Within HSE, YPd4Cu2Al (space group No. 166) is found to have a density of states within about 0.2 eV of the Fermi level of 0.347 states/eV per atom.
Within GGA-PBEsol, WAs2 (space group Cmc21) (-1.5% uniaxial strain along [001]) is found to have a density of states within about 0.2 eV of the Fermi level of 0.213 states/eV per atom, an energy relative to the unstrained cell of 2.436 meV/atom and a uniaxial stress, positive in tension of -3.106 GPa.